Within r2SCAN-D4//ωB97X-D3(BJ), the gas-phase dissociation Ga(NH2)(NHtBu)2 → Ga(NHtBu)2 + NH2 (remark: not checked against measurements) is found to have a D_0 of 3.50 eV.